First-principles data

PET-OMat-S (machine-learned potential) gives CsYIn2Br6 (space group R3) a volume of 43.0 Å³ per atom.
SevenNet-0 (machine-learned potential) predicts that Sr3AsBi (space group Pmmn) has a volume of 37.3 Å³ per atom.
HISS gives BaPb2V6O18 (space group C2) a volume of 15.1 Å³ per atom.
OFR2 predicts that Mo2VNb (space group Fm-3m) has a volume of 15.3 Å³ per atom.
mBEEF predicts that YLi3As2 (space group P-3m1) has a volume of 17.2 Å³ per atom.
hybrid DFT (HSE06) predicts that Pt4Cu (space group I4/m) has a volume of 14.6 Å³ per atom.
PET-OMAD-S (machine-learned potential) predicts that RhLiS2 (space group P-3m1) has a volume of 15.3 Å³ per atom.
DFT (r2SCAN) gives Pd3Zr3Ti2HfMg3 (space group Cmm2) a volume of 19.0 Å³ per atom.